* Pd3Hf2Si4 [P-3m1, no. 164]: r2SCAN volume 17.9 Å³/atom